Formula; Symmetry; Method; Remark; In2O3–Al2O3 mixing energy (C2/m endmembers as reference) [meV/atom]
AlInO3; C2/m; MACE-MPA-0 (machine-learned potential); doubtful: the cell and its end members may not have kept one structure; -9.199